{"compound": "Ru(0001), with a quarter layer of O in hcp hollows (2×2)", "system": "band of the Ru-O stretch of O bonded to Hf and three Ru (3 modes per cell) at the reacting site after the step Hf(NMe2)4 → Hf(NMe2)3* + NMe2*, 1.0 nm² cell", "method": "rev-vdW-DF2", "remark": "not checked against measurements; the product may have lower forms", "infrared intensity per cell for polarization perpendicular to the surface [km/mol]": 8.7}
{"compound": "gas-phase oxidative addition Rh(MeC(NMe)2)(CO)2 + Si2H6 → Rh(MeC(NMe)2)(SiH3)2(CO)2", "system": "Me-amd: N,N'-dimethylacetamidinate", "method": "ωB97X-D3(BJ)", "activation entropy ΔS‡ at 298 K and 1 bar for the singlet pathway from isolated reactants [J/(mol K)]": -175.5, "zero-point vibrational energy contribution to the enthalpy of activation from separated reactants along the singlet path [kJ/mol]": 5.7}
{"compound": "CO on S's site in free-standing monolayer 1T-SnS2", "method": "dielectric-dependent range-separated hybrid r2SCAN", "remark": "the defect holds the carrier little better than the perfect sheet does; the same atoms are lower as another defect; a charge is only barely stable; such values missed their lab check", "(2+/+) CTL above the VBM [eV]": 0.65, "(2+/+) CTL below the CBM [eV]": 2.93, "CTL (+2/+1) w.r.t. vacuum [eV]": -7.38}
{"compound": "amorphous In-Ga-Zn oxide (In:Ga:Zn = 2:1:1)", "system": "O atom (bonded to 2 In, 1 Ga and 1 Zn; to 2 In and 1 Ga without the defect; 2.52 Å from the defect) at an O vacancy with one H 2.1 Å away (charge -1; as H on metal; the missing O was bonded to 2 Ga and 1 Zn; the metals nearest to the vacant site are Ga at 1.6 Å, Zn at 1.9 Å, Ga at 1.9 Å, Ga at 2.7 Å and Zn at 3.4 Å)", "method": "HSE06 on r2SCAN geometries", "remark": "such values missed their lab check; a learned potential made the glass; it may ionize in a larger cell; metals trap two of the electrons, and in HSE06 such forms are almost never as stable as charge +1", "C_Q (e²qQ/h) of ¹⁷O [MHz]": 2.87}
{"compound": "aqueous reaction Si(OH)3-OH + H2PO4⁻ (Si–O bond scission)", "system": "plus 3 explicit H2O, etchant conc. 1 M, proceeding associatively", "method": "r2SCAN-D4/SMD//B3LYP-D4", "remark": "this method missed its lab check", "free energy of the Si–O bond-forming transition state TS1 relative to the isolated reactants at 25 °C [kJ/mol]": 34.4, "relative Gibbs energy of intermediate 1 (adduct, 25 °C, separated reactants = 0) [kJ/mol]": 32.3, "relative Gibbs energy of TS2 (2 H transfers, 25 °C, separated reactants = 0) [kJ/mol]": 46.4, "Gibbs free energy change from the separated reactants to the second intermediate, an adduct, at 25 °C [kJ/mol]": 44.4, "relative Gibbs energy of intermediate 3 (adduct, 25 °C, separated reactants = 0) [kJ/mol]": 42.0}
{"compound": "CuAl2", "space_group": "I4/mcm", "system": "free-standing 3.11 nm thick (110) film, 29 atomic layers, both faces Al-terminated and cut 1.35 Å above the next Al layer, with 4.9 N atoms/nm² adsorbed in an ordered layer on the top face", "method": "PBEsol on rescaled r2SCAN geometries", "remark": "not checked against measurements", "adsorption energy per N atom relative to ½ N2 (negative = bound, no ZPE) [eV]": -0.87}
{"compound": "sapphire (aluminum oxide)", "system": "Cl_O–O_i center, charge 0, spin 1/2, about C1 symmetry, nucleus: Al with 4 O at 1.77 to 1.85 Å and 1 Cl at 2.28 Å, 2.93 Å from the atom with the most spin", "method": "DD-PBE0 on HSE06 geometries", "remark": "this charge is never the stable one", "²⁷Al quadrupolar coupling constant [MHz]": 14.8, "N↑ − N↓ in the atom's Voronoi cell [electrons]": -0.004}
{"compound": "single palladium atom on the (0001) face of titanium", "method": "RPBE", "remark": "the same calculation in r2SCAN+rVV10 missed its lab check on metal adatoms", "E_b of the adatom relative to the free atom (negative = bound) [eV]": -4.232}
{"compound": "beta-Si3N4 (0001) surface, 6.0 NH2/nm² + 6.0 NH/nm²", "system": "reaction N-SiHCl2* + NH2 → N-SiHCl(NH2)* + Cl (ligand's substitution by a radical; following N-H* + SiHCl3 → N-SiHCl2* + HCl; the grafted Si is bonded to one NH of the surface), in-plane supercell area 1.50 nm²", "method": "transition-state theory on HSE06-D3(BJ)//r2SCAN+rVV10 with a ωB97M-V cluster correction", "remark": "not checked against measurements; a barrierless path may exist; a higher saddle may lie on the way; a lower path may exist; the products lie above the transition state", "base-10 logarithm of the per-site rate (s⁻¹, per free site) of barrier crossing from the gas at 1 Torr and 100 °C": -2.2, "base-10 logarithm of the per-site rate (s⁻¹, per free site) of barrier crossing from the gas at 1 Torr and 200 °C": -1.3, "base-10 logarithm of the per-site rate (s⁻¹, per free site) of barrier crossing from the gas at 1 Torr and 300 °C": -0.6, "base-10 logarithm of the per-site rate (s⁻¹, per free site) of barrier crossing from the gas at 1 Torr and 400 °C": -0.2}
{"compound": "Si4O5N2 on (001)-oriented Si", "system": "Si atom (bonded to 1 O at 1.64 Å and 3 Si at 2.36 to 2.48 Å; 2.5 Å from the defect's centre; 1.1 Å into the Si from the interface) at a regular Si-Si bond with added F (charge -1; 1.0 Å into the Si from the interface) in a stack", "method": "HSE06 ΔSCF", "remark": "atoms' shifts narrowly missed their lab check; one small model of the interface; atoms move off their sites; a bond of the stack has broken; the frozen core made Si's shifts 12% too large in test molecules", "Si 2p binding energy shift with respect to the same atom without the defect [eV]": -0.55}
{"compound": "gas-phase protolysis Ni(CH2CHCH2)Cp + CH3CH2OH → Ni(CH2CHCH2)(CH3CH2O) + CpH", "method": "PBE0-D3(BJ)//ωB97X-D3(BJ)", "remark": "the same calculation in ωB97M-V missed its lab check on transition metals' reaction enthalpies", "enthalpy change from reactants to products at 298 K [kJ/mol]": 128.7}
{"compound": "Ir(EtCp)(cod) adsorbed on Ir(211) precovered with 7.7 CO per nm²", "system": "1.82 nm² cell, cod: 1,5-cyclooctadiene", "method": "optB88-vdW//rev-vdW-DF2", "remark": "the same calculation in rev-vdW-DF2 missed its lab check on clean surfaces; an adsorbate's ring lies on the surface, and has nearly left its metal; it binds differently on the clean surface", "shift in adsorption energy vs. the clean surface (positive if weaker) [eV]": 2.08}
{"compound": "bare, unpassivated (100) TiN", "system": "W atom (bonded to 5 Cl, and to N of the surface) of intact adsorbed WCl5, θ = 0.86 nm⁻²", "method": "RPBE ΔSCF on r2SCAN+rVV10 geometries", "remark": "its lab check passed, but had no case like this; its calibration, in a metal, may not carry over; about the mean of a spin-split line; less sure for a transition metal in a compound", "W 4f7/2 BE (vs. E_F, one-point calibration to experiment) [eV]": 32.11}
{"compound": "zirconium disulfide", "space_group": "P-3m1", "system": "1T polytype, uniaxial tension along [0001], all other stress components relaxed", "method": "r2SCAN+rVV10", "small-strain Young's modulus [GPa]": 36}
{"compound": "SiMe3(NMe2) adsorbed on GaN(0001), with three Cl for every four top Ga atoms", "system": "not dissociated, surface concentration 0.95E14 cm-2", "method": "HSE06-D3//r2SCAN+rVV10", "remark": "not checked against measurements; the gap nearly closes, so it's sensitive to the cell and method; the slab has an unscreened polarization field", "E_ads (negative for stable adsorption) [eV]": -0.57}
{"compound": "aluminum nitride", "system": "S_N–Zr_Al center, charge +1, spin 1/2, about Cs symmetry, nucleus: Zr with 4 N at 2.04 to 2.42 Å and 1 S at 2.44 Å, part of the defect and with the most spin", "method": "HSE06", "remark": "hardly checked against measurements for such a metal; much of the isotropic part may be the PAW potential's error; the isotropic part is numerically unsure by about 3 MHz; the orbital term is left out, and may be large; the isotropic part lacks core polarization", "A(⁹¹Zr) principal value (smallest in magnitude) [MHz]": 68.0, "intermediate-magnitude principal value of the ⁹¹Zr hyperfine tensor [MHz]": 70.3, "largest-magnitude principal value of the ⁹¹Zr hyperfine tensor [MHz]": 121}
{"compound": "HZO", "space_group": "Pc", "system": "F_O–Sc_Hf center, polar orthorhombic phase, Hf and Zr in alternate (001) planes, charge -1, spin 1/2, on the O site with 2 Hf and 1 Zr at a mean 2.11 Å, about C1 symmetry, nucleus: Zr with 7 O at 2.02 to 2.30 Å, 3.52 Å from the atom with the most spin", "method": "PBEsol on HSE06 geometries", "remark": "hardly checked against measurements for such a metal; the orbital term is left out, and may be large; the isotropic part lacks core polarization", "Zr-91 spin-dipolar hyperfine constant A_dip (A∥ = A_iso + 2A_dip) [MHz]": 0.52}
{"compound": "amorphous Ga-Zn mixed oxide with a molar Ga-to-Zn ratio of 2:1", "system": "O atom (neighbours Ga at 1.90 Å (which has 4 O), Ga at 1.91 Å (4 O), Zn at 1.97 Å (4 O), Zn at 2.14 Å (5 O)), quenched, defect-free, sample ID 6", "method": "LAK ΔSCF on r2SCAN geometries", "remark": "not checked against measurements; a learned potential made the glass", "O 1s core-level shift (CLS) from the mean O binding energy in the pristine film [eV]": 0.73}
{"compound": "aluminum antimonide", "space_group": "F-43m", "system": "struck Sb lattice atom, struck atom bonded to 4 Al, 17.2 eV transferred, single event, 144 atoms per cell, 0 K, initial momentum along [-0.2 -1 -0.57], 29° off the direction to a bonded atom, Al lying 2.3 Å downrange at a lateral offset of 1.3 Å", "method": "r2SCAN molecular dynamics", "displacement of the primary knock-on atom from its lattice site at 75.99 fs [Å]": 2.70, "displacement of the primary knock-on atom from its lattice site at 117.63 fs [Å]": 3.27, "displacement of the primary knock-on atom from its lattice site at 171.2 fs [Å]": 3.57, "displacement of the primary knock-on atom from its lattice site at 258.86 fs [Å]": 3.32, "displacement of the primary knock-on atom from its lattice site at 385.47 fs [Å]": 2.49, "displacement of the primary knock-on atom from its lattice site at 577.49 fs [Å]": 0.63}
{"compound": "hydrogenated amorphous silicon carbonitride (a-SiCN:H, 21 at.% H, Si46N32C26H28 cell)", "system": "reaction Si-H + H2 → Si-H + H2 of one molecule with one Si-H bond, single typical site, bond length 1.49 Å, target Si coordination: 1 H, 2 N, 1 C, leaving H coordination: 1 Si", "method": "transition-state theory on r2SCAN+rVV10", "remark": "not checked against measurements; the glass is a bond-switching model; other bonds change too; this glass's gap and easiest reactions may be those of defects; no tunnelling or back reaction", "lg k at 400 °C (rate constant k in s⁻¹, reactant molecule already beside the bond)": -10.3, "log10 per-bond rate (s⁻¹, equilibrated with 1 bar of gas, 400 °C)": -12.2, "lg k at 900 °C (rate constant k in s⁻¹, reactant molecule already beside the bond)": -2.0, "log10 per-bond rate (s⁻¹, equilibrated with 1 bar of gas, 900 °C)": -4.0}
{"compound": "reaction of HF with SiF3(CH2CH2SiH3) in water to give SiH3(CH2CH3) and SiF4", "system": "1 M undissociated species in pure water, implicit solvent only", "method": "LC-ωPBE-D3(BJ)/SMD//B3LYP-D4", "remark": "checked against only a few measurements; the continuum hydrates HF too weakly", "Gibbs free energy change for the reaction at 25 °C [kJ/mol]": -96.1}
{"compound": "Si on Al's site near the interface of amorphous Al2O3 on amorphous SiO2", "system": "4.9 Å into the amorphous Al2O3 from interface 2, at a site bonded to 5 O", "method": "HSE06", "remark": "one site in one model; includes a wider rearrangement of the stack; not converged with the cell's size; this method missed its lab check", "Hubbard U of the defect level, U_eff, with q = 0 as the middle charge state [eV]": -0.80}
{"compound": "a-Ga2O3", "system": "O atom (bonded to 3 Ga; 3.80 Å from the defect) at interstitial H (charge -1; as H on metal; nearest metals Ga at 1.5 Å, Ga at 2.6 Å, Ga at 2.6 Å, Ga at 2.7 Å and Ga at 3.4 Å)", "method": "HSE06 on r2SCAN geometries", "remark": "such values missed their lab check; a learned potential made the glass; usually not the lowest form at this charge", "C_Q (e²qQ/h) of ¹⁷O [MHz]": 2.99}
{"compound": "added Bi atom in a-La2O3", "system": "Fermi energy at midgap", "method": "DD-PBE0 on r2SCAN geometries", "remark": "not checked against measurements; a learned potential made the glass; this method may prefer other sites", "equilibrium charge state [e]": 1}
{"compound": "unsupported (101) nanosheet comprising 8 cationic layers of orthorhombic Pca21-HfO2", "system": "polar along c, each face carrying 1 × 2 Cl in place of 1 O per 36 Å²", "method": "r2SCAN+rVV10", "remark": "not checked against measurements; it may have no barrier to the lower form; only metastable", "mean bond length of 1-fold cation-coordinated Cl on the polarization-positive face [Å]": 2.36, "mean net atomic charge (Bader) of Cl with 1 cation neighbour(s) at the face the polarization points toward [e]": -0.63, "mean cation–Cl bond length for 2-coordinate Cl on the positively polarized surface [Å]": 2.61, "avg. Bader charge of Cl (CN = 2, +P surface) [e]": -0.68, "mean cation–O bond length for 2-coordinate O on the positively polarized surface [Å]": 1.95, "avg. Bader charge of O (CN = 2, +P surface) [e]": -1.20}
{"compound": "step MoOCl4* + SiCl3* → MoOCl3* + SiCl4* on the Mo/Si-terminated (110) facet of tetragonal MoSi2", "method": "rev-vdW-DF2", "length of the breaking Mo-Cl bond in the transition state [Å]": 3.82, "TS Cl···Si distance (bond formation) [Å]": 3.31, "abs(ν_imag) at the TS, rigid slab [cm⁻¹]": 47, "net Bader charge of the adsorbate at the transition state [e]": -1.91, "ZPE correction to the forward barrier [eV]": 0.01}
{"compound": "single platinum atom on the (0001) face of zinc", "method": "r2SCAN+rVV10", "remark": "the adatom is metastable, as it's lower once it enters or rearranges the surface", "energy change on exchange with a surface atom [eV]": -1.970}
{"compound": "4H-SiC:Tl (P63mc, [Tl] = 1.3×10²¹ cm⁻³, 2.78% of C sites)", "system": "periodic array of neutral dopants, hexagonal site next to 4 Si, undoped r2SCAN lattice, site symmetry 3m", "method": "r2SCAN", "remark": "not checked against measurements; another form is close in energy, and other methods may prefer it", "average relative lattice constant change expected on relaxing the supercell [%]": 1.055, "c-axis lattice strain upon cell relaxation [%]": 1.308, "relative linear expansion perpendicular to c expected on cell optimization [%]": 0.928, "ratio of linear lattice strain to dopant concentration, ε/N [Å^3]": 7.85, "calculated ΔE_g from dopant-induced strain only [eV]": -0.017}
{"compound": "bilayer AlSe (GaSe type), antiparallel, AbbA BaaB", "system": "registry given bottom first, anions in caps", "method": "rev-vdW-DF2 with spin-orbit coupling", "remark": "not checked against measurements", "E_VBM − E_vac (top-side vacuum, k at 0.21 of Γ→K) [eV]": -5.779, "layer-resolved VBM weight (layer 1, numbered bottom to top) [%]": 50, "layer-resolved VBM weight (layer 2, numbered bottom to top) [%]": 50, "conduction band edge at M with respect to the vacuum level above the slab [eV]": -4.164, "projected weight of the lowest-energy conduction band state on layer 1 from the bottom [%]": 50, "projected weight of the lowest-energy conduction band state on layer 2 from the bottom [%]": 50}
{"compound": "interstitial S in the subsurface of Ni/Si-terminated NiSi(010)", "system": "in the b < a < c setting, S surface density 1.7 atoms/nm², most stable site in the first 2.15 Å below the surface", "method": "BEEF-vdW on rescaled rev-vdW-DF2 geometries", "remark": "the same calculation in rev-vdW-DF2 missed its lab check on pure metals; metastable, as a structure with a displaced host atom lies over 1 eV lower", "energy of absorption of sulfur with respect to gaseous H2S minus H2 (negative when exothermic) [eV]": 2.39, "ΔE vs. S(ads) [eV]": 4.16}
{"compound": "amorphous In-Ga-Zn oxide (In:Ga:Zn = 5:1:3)", "system": "In atom (bonded to 6 O; 2.63 Å from the defect) at interstitial H (charge +1; as a hydroxyl; nearest metals In at 2.6 Å, In at 2.6 Å, In at 2.7 Å, In at 2.7 Å and In at 2.8 Å)", "method": "r2SCAN", "remark": "not checked against measurements; a learned potential made the glass; without the cell's charged background, about 0.2 eV higher per unit of positive charge; with the core hole its sign may differ", "initial-state contribution to the In 1s binding energy shift from the average over In atoms in the defect-free film [eV]": 0.38, "defect-induced initial-state shift in the In 1s binding energy of the same atom [eV]": 0.22}
{"compound": "(V_O + Cl) complex near the interface of a HfO2/SiO2 stack on a Si(001) substrate", "system": "located 0.1 Å into the amorphous SiO2 film from interface 1, the upper (001) silicon surface", "method": "r2SCAN", "remark": "one site in one model; the passivant doesn't stay bonded at the defect; its depth differs with its charge; not checked against measurements", "energy required to remove Cl as a free atom with E_F at the top of the Si valence band [eV]": 3.83, "binding energy relative to an isolated Cl atom with the Fermi level at Si midgap (positive = bound) [eV]": 4.21, "energy required to remove Cl as a free atom with E_F at the bottom of the Si conduction band [eV]": 4.59}